Compound	Case	Functional	Remark	Result
NH2 on AlN(0001) covered by F at three-quarters of a monolayer, counted per top Al atom	coverage 1.00 per nm², intact	rev-vdW-DF2//r2SCAN+rVV10	not checked against measurements; the slab has an unscreened polarization field; a bond of the surface opens	adsorption energy (negative if bound) -2.10 eV
MoBr3* on Si-terminated Mo5Si3(110)	-	optB88-vdW//rev-vdW-DF2	the same calculation in rev-vdW-DF2 missed its lab check	adsorption energy E_ads (negative = bound) -5.13 eV; formation energy (reference species: Mo(s), HBr(g), H2(g)) -4.55 eV
ZrCp(NMe2)3 adsorbed on Ge(100)-(2×1), with one OH and one H on each dimer, and every OH on the same side of the row	coverage 0.78 per nm², intact	rev-vdW-DF2//r2SCAN+rVV10	not checked against measurements; at best metastable, as a reacted form is lower in r2SCAN+rVV10	adsorption energy (negative if bound) -0.97 eV
BH3 adsorbed on Mo(321) precovered with 6.3 I per nm²	1.11 nm² cell	optB88-vdW//rev-vdW-DF2	the same calculation in rev-vdW-DF2 missed its lab check on clean surfaces	adsorption energy E_ads (negative = bound) -1.99 eV; change in adsorption energy relative to the clean surface (positive = weaker binding) 0.65 eV
HCOOH on CH2CHCH2/Rh(111) at a precoverage of 3.0 CH2CHCH2/nm²	1.01 nm² cell	RPBE//rev-vdW-DF2	the same calculation in rev-vdW-DF2 missed its lab check on clean surfaces	adsorption energy E_ads (negative = bound) 0.36 eV
SiClI3 on the Mo/Si-terminated (110) surface of tetragonal MoSi2	-	optB88-vdW//rev-vdW-DF2	the same calculation in rev-vdW-DF2 missed its lab check	adsorption energy E_ads (negative = bound) -3.15 eV; formation energy with HCl(g), SiH4(g), HI(g) and H2(g) as reference species -5.99 eV
SiMe3(NMe2) adsorbed on GaN(10-10), with one OH on each top Ga and one H on each top N	coverage 1.01 per nm², intact	r2SCAN+rVV10	not checked against measurements	adsorption energy (negative if bound) -0.81 eV
AlH(CH3)2 on Al/Ir-terminated IrAl(110) with 15.6 preadsorbed Ir atoms per nm²	1.02 nm² cell	r2SCAN+rVV10//rev-vdW-DF2	the same calculation in rev-vdW-DF2 missed its lab check on clean surfaces; a bond is so stretched that an adsorbate may be little more than its pieces; a pose with a barely broken bond is lower; an adsorbed state may be short-lived; it may split as it lands	adsorption energy E_ads (negative = bound) -3.77 eV
C2H2 adsorbed on η2-CuAl(001) terminated by Al and Cu (axes b < c < a)	-	r2SCAN+rVV10//rev-vdW-DF2	the same calculation in rev-vdW-DF2 missed its lab check	adsorption energy E_ads (negative = bound) -2.07 eV; energy of formation from CH4(g) and H2(g) 2.84 eV
CH3 adsorbed on Si-terminated MnP-type RhSi(011) (axes b < a < c) precovered with 4.4 CH2CHCH2 per nm²	1.58 nm² cell	r2SCAN+rVV10//rev-vdW-DF2	the same calculation in rev-vdW-DF2 missed its lab check on clean surfaces; the layer rearranges into a higher form than its reference, and a lower one may exist	adsorption energy E_ads (negative = bound) -1.88 eV; change in adsorption energy relative to the clean surface (positive = weaker binding) 0.71 eV
CH3 adsorbed on a (0001) ruthenium surface already carrying 2.5 acetylacetonate groups per square nanometer	1.59 nm² cell, acac: acetylacetonate	optB88-vdW//rev-vdW-DF2	the same calculation in rev-vdW-DF2 missed its lab check on clean surfaces	adsorption energy E_ads (negative = bound) -2.30 eV
CF2 on monoclinic ZrO2(001) after fluorination to 7.5 bridging F per square nanometre	coverage 0.93 per nm², intact	r2SCAN+rVV10	not checked against measurements	adsorption energy (negative if bound) -1.43 eV